When an O vacancy near the interface of amorphous Al2O3 on β-Ga2O3(-201) (6.0 Å into the β-Ga2O3 from interface 2, at a site bonded to 4 Ga) is calculated with HSE06 (remark: one site in one model), the net spin moment (charge state +1) is 1 μB, the shortest distance across the vacancy, Ga-Ga (charge state +1) is 3.17 Å and the largest Hirshfeld spin of one atom, on Ga (charge state +1) is 0.17 μB.